Simulation summary

With HSE06, we obtain for the (10-11) face of rhombohedral Ir3Sn4 (R-3m) (7.1 Å film) (remark: doubtful) a N(E) within ~0.2 eV of EF of 0.346 states/eV per atom.
With PBEsol, we obtain for the (101) face of tetragonal B2Co2Sm (I4/mmm) (6.6 Å film) a N(E) within ~0.2 eV of EF of 2.107 states/eV per atom, a near-EF spin polarization of 80.10 % and a maximum site-projected spin moment of 5.545 Bohr magnetons.
Calculations on the (001) surface of ZrNiSi2 (Cmcm) (7.6 Å film) with BEEF-vdW yield a N(E) within ~0.2 eV of EF of 0.503 states/eV per atom.
Calculations on the (100) surface of HfZn8 (I4/mmm) (8.3 Å film) with SCAN+rVV10 yield a N(E) within ~0.2 eV of EF of 0.359 states/eV per atom.
With HSE06, we obtain for the (100) face of tetragonal InNb8 (I4/mmm) (9.8 Å film) a N(E) within ~0.2 eV of EF of 0.868 states/eV per atom.
Calculations on the (0001) face of trigonal CoRu2 (P-3m1) (12.6 Å film) with r2SCAN yield a N(E) within ~0.2 eV of EF of 1.199 states/eV per atom, a near-EF spin polarization of -7.93 % and a maximum site-projected spin moment of 2.054 Bohr magnetons.
Calculations on the (11-20) face of rhombohedral Ca2CuMg2 (R-3m) (10.4 Å film) with HSE06 yield a N(E) within ~0.2 eV of EF of 0.615 states/eV per atom.
Calculations on a (110) film of YPtPdIn (about 12 Å thick, with Al for the outermost In) with HSE06 (remark: doubtful) yield a N(E) within ~0.2 eV of EF of 0.500 states/eV per atom.
Calculations on the (100) face of monoclinic Al7Ca3Mg2 (C2/m) (4.6 Å film) with r2SCAN (remark: doubtful) yield a N(E) within ~0.2 eV of EF of 0.477 states/eV per atom.
With AM05, we obtain for tetragonal ordered Ba2.5Ca0.5Mg2 (P4/mmm) a N(E) within ~0.2 eV of EF of 0.916 states/eV per atom.
With LDA, we obtain for the (110) surface of Rh3Pt (P4/mmm) (7.6 Å film) a N(E) within ~0.2 eV of EF of 1.723 states/eV per atom.
Calculations on the (10-10) face of rhombohedral F6PdRu (R-3) (7.2 Å film) with optB88-vdW yield a N(E) within ~0.2 eV of EF of 0.495 states/eV per atom, a near-EF spin polarization of -59.31 % and a maximum site-projected spin moment of 2.031 Bohr magnetons.
Calculations on a two-dimensional (2D) nanosheet of monoclinic PtSe3TaTe (Cm) (4 layers) with MS0 yield a N(E) within ~0.2 eV of EF of 0.525 states/eV per atom.
With r2SCAN, we obtain for the (11-20) face of rhombohedral Fe2MnNi (R-3m) (7.3 Å film) a N(E) within ~0.2 eV of EF of 0.760 states/eV per atom, a near-EF spin polarization of -56.69 % and a maximum site-projected spin moment of 4.161 Bohr magnetons.
With r2SCAN+D3(BJ), we obtain for the (100) face of tetragonal AgTi2 (I4/mmm) (5.8 Å film) a N(E) within ~0.2 eV of EF of 1.383 states/eV per atom.
Calculations on hexagonal BiFrZn (P-6m2) with HSE06 yield a N(E) within ~0.2 eV of EF of 0.059 states/eV per atom.
With r2SCAN, we obtain for the (10-10) face of trigonal Co2Ir2Ru (P-3m1) (9.2 Å film) a N(E) within ~0.2 eV of EF of 1.045 states/eV per atom, a near-EF spin polarization of -17.94 % and a maximum site-projected spin moment of 2.119 Bohr magnetons.
Calculations on a thin (010)-oriented layer of InPt5 (about 12 Å thick, with Ag for the outermost Pt) with mTASK yield a N(E) within ~0.2 eV of EF of 0.474 states/eV per atom.
With r2SCAN, we obtain for the (101) face of tetragonal AsCaFRh (P4/nmm) (10.8 Å film) a N(E) within ~0.2 eV of EF of 0.209 states/eV per atom.
Calculations on a thin (10-10)-oriented layer of Al6La2Pd (about 10 Å thick (on the ordered crystal's own axes), with Zn for the outermost Al) with r2SCAN yield a N(E) within ~0.2 eV of EF of 0.530 states/eV per atom.
With LDA, we obtain for a thin (100)-oriented layer of Al2Ni (about 8 Å thick ({100} on the underlying tetragonal axes), with Si for the outermost Al) (remark: doubtful) a N(E) within ~0.2 eV of EF of 0.350 states/eV per atom.
Calculations on the (100) face of monoclinic OSc6Zr2 (C2/m) (17.4 Å film) with HSE06 yield a N(E) within ~0.2 eV of EF of 0.727 states/eV per atom.
With LDA, we obtain for the (11-20) face of rhombohedral AlCaCu2 (R3m) (10.4 Å film) a N(E) within ~0.2 eV of EF of 0.573 states/eV per atom.
With HSE06, we obtain for the (10-11) face of rhombohedral Ag3Pt2 (R-3m) (4.8 Å film) a N(E) within ~0.2 eV of EF of 0.329 states/eV per atom.